compound	method	remark	entropy change of the reaction at 298 K and 1 bar [J/(mol K)]	zero-point energy correction to the reaction enthalpy [kJ mol⁻¹]
gas-phase oxidative addition Ru(CH3)Cp(CO) + HCl → RuH(CH3)CpCl(CO)	ωB97X-D3(BJ)	a species has a lower, rearranged form	-161.5	16.1
WF6 + SiHCl3 → W(SiCl3)F5 + HF (silylation, gas phase)	ωB97X-D3(BJ)	-	5.0	-3.2